LAK on r2SCAN geometries gives 4H-SiC (P63mc) with Sb on 2.08% of the C sites (1.0×10²¹ cm⁻³) (periodic array of neutral dopants, site beside 4 Si (hexagonal), at the undoped r2SCAN lattice, site symmetry 3m, no spin-orbit coupling) (remark: the same calculation in HSE06 missed its lab check; another form is close in energy, and other methods may prefer it) a c-axis electron conductivity mass of the pristine host under equivalent rigid-band n-type doping of 0.625 m_e and a Drude effective mass transverse to the c axis of the dopant-free host with the same number of electrons in rigid bands of 0.387 m_e.
LAK on r2SCAN geometries predicts that indium-doped Si3Ge (P-4m2) containing 2.5×10²⁰ cm⁻³ of substitutional In_Ge (2.08% of that sublattice) (ordered alloy, periodic array of neutral dopants, at the undoped r2SCAN lattice, no spin-orbit coupling) (remark: the same calculation in HSE06 missed its lab check) has a Drude optical mass parallel to c for the rigid valence bands of the undoped host with the same number of holes of 0.330 m_e and a conductivity effective mass perpendicular to c for the undoped host with rigid bands at the same hole concentration of 0.332 m_e.
TASK on r2SCAN geometries predicts that the 4H polytype of SiC (P6₃mc) with boron substituted for 2.08% of its silicon atoms (1.0×10²¹ dopants per cm³) (periodic array of neutral dopants, site beside 4 C (hexagonal), at the undoped r2SCAN lattice, site symmetry 3m, no spin-orbit coupling) (remark: the same calculation in HSE06 missed its lab check; another form is close in energy, and other methods may prefer it) has a Drude optical mass parallel to c for the rigid valence bands of the undoped host with the same number of holes of 0.942 m_e and a conductivity effective mass perpendicular to c for the undoped host with rigid bands at the same hole concentration of 1.07 m_e.
TASK on r2SCAN geometries gives ZnO (space group P63mc) doped with 2.6×10²¹ cm⁻³ B (6.25% of the Zn sublattice) (periodic array of neutral dopants, at the undoped r2SCAN lattice, no spin-orbit coupling) (remark: the same calculation in HSE06 missed its lab check) a c-axis electron conductivity mass of the pristine host under equivalent rigid-band n-type doping of 0.545 m_e and a Drude effective mass transverse to the c axis of the dopant-free host with the same number of electrons in rigid bands of 0.567 m_e.
DFT-r2SCAN gives Si3Ge (P-4m2) doped with 7.5×10²⁰ cm⁻³ phosphorus (2.08% of the Si sites) (ordered alloy, periodic array of neutral dopants, site beside 4 Si, at the undoped r2SCAN lattice, site symmetry -42m, no spin-orbit coupling) (remark: the same calculation in HSE06 missed its lab check; another form is close in energy, and other methods may prefer it) a c-axis electron conductivity mass of the pristine host under equivalent rigid-band n-type doping of 0.426 m_e and a Drude effective mass transverse to the c axis of the dopant-free host with the same number of electrons in rigid bands of 0.453 m_e.
LAK on r2SCAN geometries predicts that the 4H polytype of SiC (P6₃mc) with nitrogen substituted for 2.08% of its carbon atoms (1.0×10²¹ dopants per cm³) (periodic array of neutral dopants, site beside 4 Si (quasi-cubic), at the undoped r2SCAN lattice, site symmetry 3m, no spin-orbit coupling) (remark: the same calculation in HSE06 missed its lab check; another form is close in energy, and other methods may prefer it) has a c-axis electron conductivity mass of the pristine host under equivalent rigid-band n-type doping of 0.625 m_e and a Drude effective mass transverse to the c axis of the dopant-free host with the same number of electrons in rigid bands of 0.387 m_e.
LAK on r2SCAN geometries gives the 4H polytype of SiC (P6₃mc) with arsenic substituted for 2.78% of its silicon atoms (1.3×10²¹ dopants per cm³) (periodic array of neutral dopants, site beside 4 C (quasi-cubic), at the undoped r2SCAN lattice, site symmetry 3m, no spin-orbit coupling) (remark: the same calculation in HSE06 missed its lab check; another form is close in energy, and other methods may prefer it) a c-axis electron conductivity mass of the pristine host under equivalent rigid-band n-type doping of 0.707 m_e and a Drude effective mass transverse to the c axis of the dopant-free host with the same number of electrons in rigid bands of 0.387 m_e.
TASK on r2SCAN geometries gives ZnO (P63mc) with Zr on 2.08% of the Zn sites (8.8×10²⁰ cm⁻³) (periodic array of neutral dopants, at the undoped r2SCAN lattice, no spin-orbit coupling) (remark: the same calculation in HSE06 missed its lab check) a c-axis electron conductivity mass of the pristine host under equivalent rigid-band n-type doping of 0.491 m_e and a Drude effective mass transverse to the c axis of the dopant-free host with the same number of electrons in rigid bands of 0.513 m_e.
HSE06 on r2SCAN geometries gives GaN (space group P63mc) doped with 2.7×10²¹ cm⁻³ Be (6.25% of the Ga sublattice) (periodic array of neutral dopants, at the undoped r2SCAN lattice, no spin-orbit coupling) (remark: this method missed its lab check) a Drude optical mass parallel to c for the rigid valence bands of the undoped host with the same number of holes of 1.32 m_e and a conductivity effective mass perpendicular to c for the undoped host with rigid bands at the same hole concentration of 1.37 m_e.
TASK on r2SCAN+rVV10 geometries predicts that 2H-WSe2 (P63/mmc) with a substitutional As_Se density of 5.0×10²⁰ cm⁻³ (1.56% of the Se sublattice) (bulk layered crystal, periodic array of neutral dopants, at the undoped r2SCAN+rVV10 lattice, no spin-orbit coupling) (remark: the same calculation in HSE06 missed its lab check) has a Drude optical mass parallel to c for the rigid valence bands of the undoped host with the same number of holes of 1.17 m_e and a conductivity effective mass perpendicular to c for the undoped host with rigid bands at the same hole concentration of 0.732 m_e.
TASK on r2SCAN+rVV10 geometries predicts that 2H-MoS2 (P63/mmc) with a substitutional Nb_Mo density of 3.7×10²⁰ cm⁻³ (2% of the Mo sublattice) (bulk layered crystal, periodic array of neutral dopants, at the undoped r2SCAN+rVV10 lattice, no spin-orbit coupling) (remark: the same calculation in HSE06 missed its lab check) has a Drude optical mass parallel to c for the rigid valence bands of the undoped host with the same number of holes of 0.874 m_e and a conductivity effective mass perpendicular to c for the undoped host with rigid bands at the same hole concentration of 0.703 m_e.
TASK on r2SCAN+rVV10 geometries gives 2H-MoS2 (space group P63/mmc) doped with 2.3×10²¹ cm⁻³ vanadium occupying 12.5% of the molybdenum sites (bulk layered crystal, periodic array of neutral dopants, at the undoped r2SCAN+rVV10 lattice, no spin-orbit coupling) (remark: the same calculation in HSE06 missed its lab check) a Drude optical mass parallel to c for the rigid valence bands of the undoped host with the same number of holes of 1.17 m_e and a conductivity effective mass perpendicular to c for the undoped host with rigid bands at the same hole concentration of 0.853 m_e.
HSE06 on r2SCAN geometries gives As-doped 4H-SiC (P6₃mc, 1.56% of Si sites substituted, 7.6×10²⁰ cm⁻³) (periodic array of neutral dopants, site beside 4 C (quasi-cubic), at the undoped r2SCAN lattice, site symmetry 3m, no spin-orbit coupling) (remark: this method missed its lab check; another form is close in energy, and other methods may prefer it) a c-axis electron conductivity mass of the pristine host under equivalent rigid-band n-type doping of 0.559 m_e and a Drude effective mass transverse to the c axis of the dopant-free host with the same number of electrons in rigid bands of 0.364 m_e.
r2SCAN on r2SCAN+rVV10 geometries gives 2H-MoSe2 (P63/mmc) with a substitutional P_Se density of 6.7×10²⁰ cm⁻³ (2.08% of the Se sublattice) (bulk layered crystal, periodic array of neutral dopants, at the undoped r2SCAN+rVV10 lattice, no spin-orbit coupling) (remark: the same calculation in HSE06 missed its lab check) a Drude optical mass parallel to c for the rigid valence bands of the undoped host with the same number of holes of 1.31 m_e and a conductivity effective mass perpendicular to c for the undoped host with rigid bands at the same hole concentration of 0.895 m_e.
HSE06 on r2SCAN+rVV10 geometries predicts that 2H-WS2 (P63/mmc) with a substitutional P_S density of 7.7×10²⁰ cm⁻³ (2.08% of the S sublattice) (bulk layered crystal, periodic array of neutral dopants, at the undoped r2SCAN+rVV10 lattice, no spin-orbit coupling) (remark: this method missed its lab check) has a Drude optical mass parallel to c for the rigid valence bands of the undoped host with the same number of holes of 0.889 m_e and a conductivity effective mass perpendicular to c for the undoped host with rigid bands at the same hole concentration of 0.682 m_e.
TASK on r2SCAN geometries predicts that P42/mnm SnO2 with [As_Sn] = 1.7×10²¹ cm⁻³ (6.25% of Sn sites) (periodic array of neutral dopants, at the undoped r2SCAN lattice, no spin-orbit coupling) (remark: the same calculation in HSE06 missed its lab check) has a c-axis electron conductivity mass of the pristine host under equivalent rigid-band n-type doping of 0.406 m_e and a Drude effective mass transverse to the c axis of the dopant-free host with the same number of electrons in rigid bands of 0.490 m_e.
r2SCAN on r2SCAN+rVV10 geometries predicts that 2H-WS2 (P63/mmc) with a substitutional P_S density of 3.7×10²⁰ cm⁻³ (1% of the S sublattice) (bulk layered crystal, periodic array of neutral dopants, at the undoped r2SCAN+rVV10 lattice, no spin-orbit coupling) (remark: the same calculation in HSE06 missed its lab check) has a Drude optical mass parallel to c for the rigid valence bands of the undoped host with the same number of holes of 0.788 m_e and a conductivity effective mass perpendicular to c for the undoped host with rigid bands at the same hole concentration of 0.679 m_e.
TASK on r2SCAN geometries predicts that GaN (space group P63mc) doped with 2.7×10²¹ cm⁻³ Zn (6.25% of the Ga sublattice) (periodic array of neutral dopants, at the undoped r2SCAN lattice, no spin-orbit coupling) (remark: the same calculation in HSE06 missed its lab check) has a Drude optical mass parallel to c for the rigid valence bands of the undoped host with the same number of holes of 1.37 m_e and a conductivity effective mass perpendicular to c for the undoped host with rigid bands at the same hole concentration of 1.39 m_e.
TASK on r2SCAN geometries gives Si-doped InGaZnO4 (R3m, 6.25% of Ga sites, 7.7×10²⁰ cm⁻³) (crystal with Ga and Zn in separate layers, periodic array of neutral dopants, at the undoped r2SCAN lattice, no spin-orbit coupling) (remark: the same calculation in HSE06 missed its lab check) a c-axis electron conductivity mass of the pristine host under equivalent rigid-band n-type doping of 0.414 m_e and a Drude effective mass transverse to the c axis of the dopant-free host with the same number of electrons in rigid bands of 0.396 m_e.
LAK on r2SCAN geometries predicts that ZnO (space group P63mc) with 2.08% Ta occupancy of the Zn sites (8.8×10²⁰ Ta atoms per cm³) (periodic array of neutral dopants, at the undoped r2SCAN lattice, site symmetry 3m, no spin-orbit coupling) (remark: the same calculation in HSE06 missed its lab check) has a c-axis electron conductivity mass of the pristine host under equivalent rigid-band n-type doping of 0.427 m_e and a Drude effective mass transverse to the c axis of the dopant-free host with the same number of electrons in rigid bands of 0.443 m_e.
TASK on r2SCAN geometries gives 4H-SiC (P63mc) with As on 6.25% of the Si sites (3.0×10²¹ cm⁻³) (periodic array of neutral dopants, site beside 4 C (quasi-cubic), at the undoped r2SCAN lattice, site symmetry 3m, no spin-orbit coupling) (remark: the same calculation in HSE06 missed its lab check; another form is close in energy, and other methods may prefer it) a c-axis electron conductivity mass of the pristine host under equivalent rigid-band n-type doping of 1.26 m_e and a Drude effective mass transverse to the c axis of the dopant-free host with the same number of electrons in rigid bands of 0.376 m_e.
TASK on r2SCAN geometries predicts that InGaZnO4 (R3m) with Hf on 11.1% of the Zn sites (1.4×10²¹ cm⁻³) (crystal with Ga and Zn in separate layers, periodic array of neutral dopants, at the undoped r2SCAN lattice, no spin-orbit coupling) (remark: the same calculation in HSE06 missed its lab check) has a c-axis electron conductivity mass of the pristine host under equivalent rigid-band n-type doping of 1.08 m_e and a Drude effective mass transverse to the c axis of the dopant-free host with the same number of electrons in rigid bands of 0.531 m_e.
TASK on r2SCAN+rVV10 geometries gives 2H-MoTe2 (P63/mmc) with a substitutional Ta_Mo density of 4.1×10²⁰ cm⁻³ (3.12% of the Mo sublattice) (bulk layered crystal, periodic array of neutral dopants, at the undoped r2SCAN+rVV10 lattice, no spin-orbit coupling) (remark: the same calculation in HSE06 missed its lab check) a Drude optical mass parallel to c for the rigid valence bands of the undoped host with the same number of holes of 1.79 m_e and a conductivity effective mass perpendicular to c for the undoped host with rigid bands at the same hole concentration of 0.926 m_e.
LAK on r2SCAN geometries gives P42/mnm SnO2 with [H_O] = 1.7×10²¹ cm⁻³ (3.12% of O sites) (periodic array of neutral dopants, at the undoped r2SCAN lattice, no spin-orbit coupling) (remark: the same calculation in HSE06 missed its lab check) a c-axis electron conductivity mass of the pristine host under equivalent rigid-band n-type doping of 0.397 m_e and a Drude effective mass transverse to the c axis of the dopant-free host with the same number of electrons in rigid bands of 0.489 m_e.
LAK on r2SCAN geometries predicts that SnO2 (P42/mnm) with F on 1.04% of the O sites (5.7×10²⁰ cm⁻³) (periodic array of neutral dopants, at the undoped r2SCAN lattice, no spin-orbit coupling) (remark: the same calculation in HSE06 missed its lab check) has a c-axis electron conductivity mass of the pristine host under equivalent rigid-band n-type doping of 0.309 m_e and a Drude effective mass transverse to the c axis of the dopant-free host with the same number of electrons in rigid bands of 0.376 m_e.
DFT-r2SCAN predicts that ZnO (P63mc) with F on 6.25% of the O sites (2.6×10²¹ cm⁻³) (periodic array of neutral dopants, at the undoped r2SCAN lattice, no spin-orbit coupling) (remark: the same calculation in HSE06 missed its lab check) has a c-axis electron conductivity mass of the pristine host under equivalent rigid-band n-type doping of 0.570 m_e and a Drude effective mass transverse to the c axis of the dopant-free host with the same number of electrons in rigid bands of 0.592 m_e.
DFT-r2SCAN predicts that ZnO (P63mc) with Hf on 1.39% of the Zn sites (5.9×10²⁰ cm⁻³) (periodic array of neutral dopants, at the undoped r2SCAN lattice, no spin-orbit coupling) (remark: the same calculation in HSE06 missed its lab check) has a c-axis electron conductivity mass of the pristine host under equivalent rigid-band n-type doping of 0.457 m_e and a Drude effective mass transverse to the c axis of the dopant-free host with the same number of electrons in rigid bands of 0.477 m_e.
r2SCAN on r2SCAN+rVV10 geometries gives 2H-MoSe2 (P63/mmc) with Cl on 2.08% of the Se sites (6.7×10²⁰ cm⁻³) (bulk layered crystal, periodic array of neutral dopants, at the undoped r2SCAN+rVV10 lattice, no spin-orbit coupling) (remark: the same calculation in HSE06 missed its lab check) a c-axis electron conductivity mass of the pristine host under equivalent rigid-band n-type doping of 0.611 m_e and a Drude effective mass transverse to the c axis of the dopant-free host with the same number of electrons in rigid bands of 0.715 m_e.
r2SCAN on r2SCAN+rVV10 geometries gives 2H-MoSe2 (space group P63/mmc) doped with 2.0×10²¹ cm⁻³ rhenium occupying 12.5% of the molybdenum sites (bulk layered crystal, periodic array of neutral dopants, at the undoped r2SCAN+rVV10 lattice, no spin-orbit coupling) (remark: the same calculation in HSE06 missed its lab check) a c-axis electron conductivity mass of the pristine host under equivalent rigid-band n-type doping of 0.777 m_e and a Drude effective mass transverse to the c axis of the dopant-free host with the same number of electrons in rigid bands of 0.782 m_e.
LAK on r2SCAN geometries gives Si3Ge (P-4m2) with In on 2.08% of the Si sites (7.5×10²⁰ cm⁻³) (ordered alloy, periodic array of neutral dopants, site beside 2 Si and 2 Ge, at the undoped r2SCAN lattice, site symmetry mm2, no spin-orbit coupling) (remark: the same calculation in HSE06 missed its lab check; another form is close in energy, and other methods may prefer it) a Drude optical mass parallel to c for the rigid valence bands of the undoped host with the same number of holes of 0.359 m_e and a conductivity effective mass perpendicular to c for the undoped host with rigid bands at the same hole concentration of 0.358 m_e.
DFT-r2SCAN gives Sn-doped InGaZnO4 (R3m, 4% of In sites, 4.9×10²⁰ cm⁻³) (crystal with Ga and Zn in separate layers, periodic array of neutral dopants, at the undoped r2SCAN lattice, no spin-orbit coupling) (remark: the same calculation in HSE06 missed its lab check) a c-axis electron conductivity mass of the pristine host under equivalent rigid-band n-type doping of 0.355 m_e and a Drude effective mass transverse to the c axis of the dopant-free host with the same number of electrons in rigid bands of 0.354 m_e.
HSE06 on r2SCAN geometries predicts that the 4H polytype of SiC (P6₃mc) with antimony substituted for 6.25% of its silicon atoms (3.0×10²¹ dopants per cm³) (periodic array of neutral dopants, site beside 4 C (quasi-cubic), at the undoped r2SCAN lattice, site symmetry 3m, no spin-orbit coupling) (remark: this method missed its lab check; another form is close in energy, and other methods may prefer it) has a c-axis electron conductivity mass of the pristine host under equivalent rigid-band n-type doping of 1.37 m_e and a Drude effective mass transverse to the c axis of the dopant-free host with the same number of electrons in rigid bands of 0.377 m_e.